formula; space group; experiment; method; result
monoclinic Mn2CrI6; C2/m; -; r2SCAN+rVV10; "volumetric mass density 5.12 g/cm³; E_hull (compound itself excluded from the hull) 4 meV per atom; cohesive energy 2.89 eV per atom"
orthorhombic CaRhF7; Imma; -; r2SCAN meta-GGA; "volumetric mass density 2.94 g/cm³; cohesive energy 3.94 eV per atom"
triclinic LiTcNF5; P-1; -; r2SCAN meta-GGA; "volumetric mass density 3.17 g/cm³; cohesive energy 4.39 eV per atom"
BaFe4O7; Pmmn; -; r2SCAN+U; volumetric mass density 4.90 g/cm³
tetragonal BaPd2Sb2; I4/mmm; -; r2SCAN+rVV10; "volumetric mass density 8.02 g/cm³; E_hull (compound itself excluded from the hull) 12 meV per atom; cohesive energy 4.20 eV per atom; D(EF) 0.39 per eV per atom"
TmMgPt2; Fm-3m; -; GGA-PBE; "volumetric mass density 13.07 g/cm³; E_hull (compound itself excluded from the hull) 31 meV per atom; D(EF) 0.46 per eV per atom"
monoclinic Zr3N4; P21/m; Zr3N4 (phase not stated): density = 5.9 g/cm³; GGA-PBE; "volumetric mass density 4.77 g/cm³; E_hull (compound itself excluded from the hull) 97 meV per atom; cohesive energy 7.11 eV per atom"
BaSbAs; Cmmm; -; r2SCAN+rVV10; "volumetric mass density 5.83 g/cm³; cohesive energy 3.63 eV per atom; D(EF) 0.344 per eV per atom"